First-principles data

According to MS-PBEl, Ti2PdIn [P4/mmm] (remark: doubtful: it includes the strain energy of another functional's geometry) has an E_form of -0.41 eV/atom. According to DFT (PBEsol), ZrTa2CN2 [I4mm] has a Debye temperature derived from elastic moduli of 549.8 K. At the PET-MAD-S 1.6 (machine-learned potential) level, Sr2AuN [R3m] (remark: without LO-TO splitting) shows a highest-frequency Γ mode without LO–TO splitting of 339 cm-1. According to SevenNet-0 (machine-learned potential), Cu2MnSiSe4 [I-42m] (+0.8% biaxial strain in the (001) plane) has a lowest optical-branch frequency at the BZ center (negative for an imaginary mode) of 49.46 cm-1. At the DFT (PBEsol) level, Pt3B2 [R-3c] shows a N(E) within ~0.2 eV of EF of 0.143 states/eV per atom, a Voigt–Reuss–Hill shear modulus of 90.89 GPa, an isotropic Young's modulus in the Voigt–Reuss–Hill (VRH) scheme of 245.1 GPa, an elastic modulus C11 of 403.7 GPa, an elastic modulus C12 of 235.9 GPa and an elastic modulus C13 of 232.1 GPa. According to r²SCAN-L, Sc6As2PS3 [C2/m] has a N(E) within ~0.4 eV of EF of 0.414 states/eV per atom and a Sc2AsS–Sc2PS mixing energy (R-3m endmembers as reference) of 1.417 meV atom⁻¹. According to DFT (PBEsol), Ta2RuNi [P4/mmm] (remark: without LO-TO splitting) has a highest-frequency Γ mode without LO–TO splitting of 226 cm-1. At the PET-OMAD-S (machine-learned potential) level, Sr2PtAgN [P4/mmm] (remark: without LO-TO splitting) shows a highest-frequency Γ mode without LO–TO splitting of 723 cm-1. According to hybrid DFT (HSE06), SrRhGa [P4/nmm] (+0.75% biaxial strain in the (001) plane) has an atomic volume of 24.5 Å³ per atom. At the LAK level, Hf3FeRh2 [P4/mmm] (remark: doubtful) shows a net spin moment of 0.24 μ_B/atom. According to CHGNet 0.3.0 (machine-learned potential), TaMo4 [I4/m] (ε_biax = +3.6% in the (001) plane) (remark: without LO-TO splitting) has a highest-frequency Γ mode without LO–TO splitting of 133 cm-1. According to rev-vdW-DF2, ScNbSn [P4/nmm] (using the ScNbGe cell parameters) has a N(E) within ~0.2 eV of EF of 0.945 states/eV per atom. According to hybrid DFT (HSE06), BaHfV2O8 [P-3m1] (biaxially strained by +2% in the (10-10) plane, cell otherwise fixed) has a calculated Eg^dir of 4.524 eV. According to hybrid DFT (HSE06), Ti2Mo2CN [Imm2] has an atomic volume of 12.2 Å³ per atom. At the N12 level, RhAsTe [Pca21] shows an atomic volume of 19.2 Å³ per atom. At the DFT (r2SCAN) level, CdBeZn2S4 [P3m1] (under +6.75% shear between [1-100] and [0001]) shows a nearest-neighbor distance averaged over all atoms of 2.271 Å, a minimum distance from Zn to its nearest neighbors of 2.310 Å and a longest Zn–X distance (X = first-shell neighbor) of 2.341 Å. At the WC level, ordered MgSe0.5S0.5 [P-4m2] (2/2 SL) shows an atomic volume of 25.0 Å³ per atom. At the r²SCAN+SOC level, SrPtCuZn [R3m] (+2.4% uniaxial strain along [1-100]) shows a N(E) within ~0.2 eV of EF of 0.375 states/eV per atom and an average Fermi velocity of 6.255 10⁵ m/s. According to PET-MAD-S 1.6 (machine-learned potential), ordered Ti1.5Hf0.5In [P4/mmm] has a lowest optical-branch frequency at the BZ center (negative for an imaginary mode) of 63.53 cm-1. At the DFT (r2SCAN) level, Hf3NbN4 [Pmmm] shows a density of 12.46 g/cm^3, a nearest-neighbor distance averaged over all atoms of 2.224 Å, a cell parameter a of 3.178 Å, a b-axis lattice constant of 4.502 Å, a lattice constant c of 6.375 Å and an average of the 6 shortest interatomic distances from the Nb site of 2.275 Å. At the hybrid DFT (HSE06) level, WInO4 [C2/m] shows a calculated band gap of 1.84 eV. At the DFT (r2SCAN) level, ordered Hf0.5Ti0.5O2 [P2/c] shows a Voigt–Reuss–Hill shear modulus of 55.40 GPa, an isotropic Young's modulus in the Voigt–Reuss–Hill (VRH) scheme of 152.2 GPa, a ν_VRH of 0.373, an aggregate compressional wave velocity VP of 6.567 km/s and a shear sound speed (polycrystalline) of 2.952 km/s. At the LMBJ level, Cd2HgZnS4 [P3m1] shows a mh* (harmonic average over directions) of 0.573 m_e. At the DFT (PBEsol) level, YAlSi2O7 [C2] shows an atomic volume of 10.9 Å³ per atom.